Computed values

At the r2SCAN level, Ta [Im-3m, no. 229] (+1% isotropic strain within the (001) plane) shows a resistivity–mean free path product in the basal plane of 4.471 10⁻¹⁶ Ω m², a ρ0λ along c of 4.215 10⁻¹⁶ Ω m², a strain energy of 2.330 meV atom⁻¹ and a mean biaxial stress (tension positive) of 2.368 GPa. At the PBEsol level, Nb2W3 [R-3m, no. 166] shows a resistivity–mean free path product in the basal plane of 8.403 10⁻¹⁶ Ω m², a ρ0λ along c of 8.031 10⁻¹⁶ Ω m², a Voigt-Reuss-Hill Poisson ratio ν_VRH of 0.325, a longitudinal wave velocity of the polycrystalline aggregate of 5.166 km s⁻¹, a transverse elastic wave velocity in the polycrystal of 2.630 km s⁻¹ and a Debye temperature (elastic) of 345.9 K.